Computed values

Task: estimate the r2SCAN meta-GGA result for ErSF(100) surface (space group P4/nmm, No. 129) (3.7 Å thick) (remark: not the ground state).
Answer: ionization energy 6.6 eV

Q: What does DFT (PBEsol) give for a neutral As interstitial in SrPtCuAs2 (space group P4/nmm) (30-atom cell, from the pure elements)?
A: The formation energy is 1.9 eV.

Task: estimate the DFT (PBEsol) result for a neutral Ta-on-Ti antisite in ZrTiTa2N4 (space group Pmm2) (32-atom cell).
Answer: near-Fermi-level density of states (DOS, window half-width ≈ 0.4 eV) 0.346 states/eV per atom

Task: estimate the r2SCAN meta-GGA result for Mg2Zn5Hg3S6Se4 (space group C2).
Answer: harmonic mean of the directional hole effective masses 0.365 m_e and energy of mixing ΔE$_{mix}$ (reference states: MgZn$_4$S$_3$Se$_2$ and MgHg$_4$S$_3$Se$_2$, both in space group I$\bar{4}$m2) 1.490 meV per atom

Task: estimate the r2SCAN meta-GGA result for Mg$_4$La$_2$IrRh (space group Amm2, No. 38).
Answer: a 8.408 Å, b lattice parameter 4.241 Å, unit-cell edge length c 10.29 Å, volumetric mass density 6.066 g/cc, mean nearest-neighbour (NN) spacing 2.790 Å and smallest interatomic separation 2.745 Å

Q: What does r2SCAN+rVV10 give for a neutral missing selenium atom (site 1 of 5) in HfPd$_4$Te$_5$Se$_5$ (space group P3m1, No. 156) (45-atom supercell, elemental reference states)?
A: The formation energy is 1.1 eV.

Q: What does HSE06 hybrid DFT give for a sheet of CdSn2O2Br2 (space group C2/m) (3 layers)?
A: The ionization energy is 6.3 eV.

Task: estimate the r2SCAN meta-GGA result for neutral nickel on the cobalt site (site 2 of 3) in Co$_5$Pt$_6$Ni (space group Immm, No. 71) (36-atom supercell, elemental reference states).
Answer: formation energy -0.1 eV